Task: estimate the PW91 result for a (11-20)-oriented rhombohedral Na2TaNbO6 surface (R-3, rhombohedral) (11.0 Å slab).
Answer: electron affinity 3.77 eV

Task: estimate the r2SCAN meta-GGA result for a (110)-oriented orthorhombic SnPtSe4 surface (Imma, orthorhombic) (10.9 Å slab).
Answer: electron affinity 5.26 eV

Task: estimate the rev-vdW-DF2 result for a sheet of CrOCl (Pmmn) (2 layers).
Answer: electron affinity 5.17 eV

Q: What does r2SCAN+D3(BJ) give for a sheet of Mg2SnBr6 (C2/m) (2 layers)?
A: The electron affinity is 3.39 eV.